First-principles data

We ran DFT (PBEsol) on fcc Pt (+3% biaxial strain in the (001) plane, other dimensions held) and found that its basal-plane resistivity due to electron-phonon scattering at 300 K is 11.98 micro-ohm cm, its phonon resistivity ρph parallel to c at T = 300 K is 12.25 micro-ohm cm, its EPC constant λ is 0.717 and its mean free path of electrons at 300 K is 4.249 nm. Measurements on unstrained Pt (Fm-3m) find a resistivity of 10 μΩ cm (293 K), a resistivity of 9.8 μΩ cm (annealed) and an electron–phonon coupling constant of 0.6 (empirical, from tunnelling, Tc and specific heat).